crystal; symmetry; system; method; remark; surface formation energy [J/m2]
orthorhombic DyAlB4(001) surface; Cmmm, #65; -; r²SCAN; -; 2.0
Al3CrO6; R3; (11-20) surface; r²SCAN; may be polar; 2.2
monoclinic Zn3TiVN5(101) surface; P21, #4; -; r²SCAN; -; 1.4
rhombohedral RbKAs(0001) surface; R-3m, #166; -; r²SCAN; -; 0.2
rhombohedral BaLaNb2O3N3(0001) surface; R3, #146; -; r²SCAN; may be polar; 1.8
SnSb2Te4; R3m; (0001) surface; r²SCAN+rVV10; -; 0.2
trigonal BiMgZnAlTe2(01-14) surface; P3m1, #156; -; r²SCAN+rVV10; -; 0.5
Ge2SeS; R3m; (11-20) surface; r²SCAN; -; 0.2